First-principles data

When a F substitutional on Cl in Cs2SnCl2At2 (No. 139) (substitution level 1/10) is calculated with PET-MAD-S 1.6 (machine-learned potential), the substitutional energy is -1.37 eV. We ran optB88-vdW on a Sn substitutional on Zr (site 1 of 4) in HfZr4TiN6 (No. 156) (substitution level 1/16) (remark: doubtful: it includes the strain energy of another functional's geometry) and found that its substitutional energy is 7.27 eV. We ran r²SCAN+SOC on a Sn substitutional on Zr (next to 2 N and 2 O) in Zr8N3O2 (No. 12) (substitution level 1/16) (remark: doubtful: it includes the strain energy of another functional's geometry) and found that its substitutional energy is 2.54 eV. We ran DFT (PBEsol) on a Cd substitutional on K in orthorhombic KNbO3 (substitution level 1/6) and found that its substitutional energy is 3.24 eV. When a Si substitutional on Al (next to 8 Al, 2 Nb, 1 Ta and 1 W) in TaNbWAl9 (No. 42) (substitution level 1/27) is calculated with r²SCAN+SOC, the substitutional energy is 0.76 eV. We ran rVV10 on a Sn substitutional on Pb (next to 3 Se) in PbCdSeTe (No. 1) (substitution level 1/9) and found that its substitutional energy is 0.00 eV. We ran r²SCAN+D3(BJ) on an In substitutional on Ge in K3H2GeNO3 (No. 2) (substitution level 1/4) (remark: doubtful: it includes the strain energy of another functional's geometry) and found that its substitutional energy is 3.90 eV. We ran r²SCAN+rVV10 on a Nb substitutional on Y in M'-type YTaO4 (substitution level 1/4) and found that its substitutional energy is 5.39 eV.